Computed values

formula & system & method & remark & nuclear quadrupole coupling constant C_Q of ¹⁷O [MHz] \\
\hline
InGaZnO4 in a low-density amorphous state at 5.24 g/cm³ & O atom (bonded to 1 In, 1 Ga and 1 Zn; 3.55 Å from the defect) at an O vacancy (charge 0; the missing O was bonded to 2 Ga and 1 Zn; nearest metals Ga at 1.5 Å, Ga at 1.6 Å, Zn at 1.9 Å, Zn at 3.1 Å and Ga at 3.7 Å) & HSE06 on r2SCAN geometries & such values missed their lab check; a learned potential made the glass & 4.99 \\